[DFT (LDA)] AlSeI (C2/m), S substituting for I, 1 in 12 (remark: doubtful): M_tot per cell = 0.279 Bohr magnetons, highest spin magnetic moment among all atomic sites = 0.086 Bohr magnetons
[EV93] CuFeCl3Br (P1, No. 1), neutral vacant bromine site (Va_{Br}), periodic cell with 24 atoms (remark: doubtful): M_tot per cell = 0.124 Bohr magnetons, highest spin magnetic moment among all atomic sites = 3.647 Bohr magnetons
[TASK] Ga2Al4P3As3 (P3m1), Hg substituting for Al (site 4 of 4), 1 in 16 (remark: doubtful: the moment doesn't fit the electron count, so bands are partly filled on this k-mesh): M_tot per cell = 0.559 Bohr magnetons, highest spin magnetic moment among all atomic sites = 0.069 Bohr magnetons
[r²SCAN+rVV10] AgRhGeS4 (Imma), neutral Ge vacancy, 28-atom cell (remark: doubtful): M_tot per cell = 1.907 Bohr magnetons
[DFT-PBEsol] MnCo3Se4 (P-43m, No. 215), copper at the manganese position (Cu_{Mn}), 1 out of 4 (remark: doubtful): M_tot per cell = 0.003 Bohr magnetons, highest spin magnetic moment among all atomic sites = 0.001 Bohr magnetons, spin polarisation near the Fermi level = -0.83 %
[DFT-PBEsol] chalcopyrite-type zinc silicon phosphide, rhodium at the silicon position (Rh_{Si}), 1 out of 8 (remark: doubtful: the moment doesn't fit the electron count, so bands are partly filled on this k-mesh): M_tot per cell = 0.769 Bohr magnetons, highest spin magnetic moment among all atomic sites = 0.227 Bohr magnetons
[r²SCAN+D4] BeZn2S3 (Imm2), Cu substituting for Be, 1 in 5: M_tot per cell = 1 Bohr magnetons, highest spin magnetic moment among all atomic sites = 0.396 Bohr magnetons
[r²SCAN+D3(BJ)-ATM] Al7As2Sb5 (P1, No. 1), neutral antisite antimony on the aluminum sublattice (Sb_{Al}) (site 7 of 7), periodic cell with 42 atoms (remark: doubtful): M_tot per cell = 0.221 Bohr magnetons, highest spin magnetic moment among all atomic sites = 0.026 Bohr magnetons
[BEEF-vdW] iron trigallide (P42/mnm, No. 136), sodium at the iron position (Na_{Fe}), 1 out of 8 (remark: doubtful): M_tot per cell = 0.370 Bohr magnetons, highest spin magnetic moment among all atomic sites = 0.093 Bohr magnetons
[optB88-vdW] Mg2ZrO4 (C2/m, No. 12), neutral vacant magnesium site (Va_{Mg}), periodic cell with 42 atoms: M_tot per cell = 2 Bohr magnetons, highest spin magnetic moment among all atomic sites = 0.468 Bohr magnetons
[WC] KTiPSe5 (P-1, No. 2), neutral potassium self-interstitial (K_{i}), periodic cell with 32 atoms: M_tot per cell = 1 Bohr magnetons, highest spin magnetic moment among all atomic sites = 0.433 Bohr magnetons
[DFT-r2SCAN] Sr4SnO6 (R-3c, No. 167), bismuth at the tin position (Bi_{Sn}), 1 out of 4: M_tot per cell = 1 Bohr magnetons, highest spin magnetic moment among all atomic sites = 0.145 Bohr magnetons
[DFT-r2SCAN] ScAlNb2O8 (Cm), N substituting for O (site 5 of 8), 1 in 32: M_tot per cell = 1 Bohr magnetons, highest spin magnetic moment among all atomic sites = 0.638 Bohr magnetons
[DFT-PBEsol] Hf5MnSb2 (C2/c, No. 15), neutral antisite manganese on the antimony sublattice (Mn_{Sb}), periodic cell with 32 atoms (remark: doubtful): M_tot per cell = 2.211 Bohr magnetons
[vdW-DF2] Rb2Co2NiS4 (Fmmm, No. 69), neutral antisite nickel on the cobalt sublattice (Ni_{Co}), periodic cell with 36 atoms: M_tot per cell = 7.001 Bohr magnetons, highest spin magnetic moment among all atomic sites = 0.900 Bohr magnetons
[DFT-r2SCAN] Hf2TiSiO8 (I-4m2, No. 119), scandium at the titanium position (Sc_{Ti}), 1 out of 4: M_tot per cell = 0.961 Bohr magnetons, highest spin magnetic moment among all atomic sites = 0.055 Bohr magnetons
[rVV10] CrSeI (P21/m, No. 11), sulfur at the selenium position (S_{Se}), 1 out of 8: M_tot per cell = 24 Bohr magnetons, highest spin magnetic moment among all atomic sites = 2.970 Bohr magnetons
[optPBE-vdW] HP-clinoenstatite magnesium metasilicate, iron at the silicon position (Fe_{Si}), dopant: Fe, 25%: M_tot per cell = 4 Bohr magnetons, highest spin magnetic moment among all atomic sites = 3.035 Bohr magnetons
[r²SCAN+rVV10] AuCoO2 (P63/mmc, No. 194), nickel at the cobalt position (Ni_{Co}), 1 out of 8: M_tot per cell = 1 Bohr magnetons, highest spin magnetic moment among all atomic sites = 1.322 Bohr magnetons
[HISS] CuMn5S8 (I-4m2, No. 119), aluminum at the manganese position (Al_{Mn}) (4-fold site), 1 out of 10: M_tot per cell = 18 Bohr magnetons, highest spin magnetic moment among all atomic sites = 4.148 Bohr magnetons
[DFT-PBEsol] Mg2CdZn2O5 (C2), neutral Mg vacancy, 30-atom cell: M_tot per cell = 2 Bohr magnetons, highest spin magnetic moment among all atomic sites = 0.296 Bohr magnetons
[mBEEF] rhombohedral bismuth selenide, carbon at the selenium position (C_{Se}) (3-fold site), dopant: C, 8.33% (remark: doubtful: the moment doesn't fit the electron count, so bands are partly filled on this k-mesh): M_tot per cell = 1.335 Bohr magnetons, highest spin magnetic moment among all atomic sites = 0.461 Bohr magnetons
[r²SCAN+D3(BJ)-ATM] Bi4V2O11 (P-1), Ge substituting for Bi (site 1 of 2), 1 in 8: M_tot per cell = 1 Bohr magnetons, highest spin magnetic moment among all atomic sites = 0.705 Bohr magnetons
[TASK] Mg4CdZnO6 (C2/m, No. 12), neutral vacant magnesium site (Va_{Mg}) (site 1 of 2), periodic cell with 24 atoms: M_tot per cell = 2 Bohr magnetons, highest spin magnetic moment among all atomic sites = 0.399 Bohr magnetons